Computed values

r²SCAN predicts that Ni₄As₃P₂ (P6̄m2, No. 187) has a shear modulus of 53 GPa and a Young's modulus of 141 GPa.
r2SCAN+rVV10 gives Bi₂O₅ (C2/c, No. 15) a shear modulus of 50 GPa and a Young's modulus of 130 GPa.
r²SCAN predicts that NiPd₂Si₃ (Pnma, No. 62) has a shear modulus of 71 GPa and a Young's modulus of 188 GPa.
r²SCAN gives Zr6Ni7Sn6 (C222) a shear modulus of 73 GPa and a Young's modulus of 186 GPa.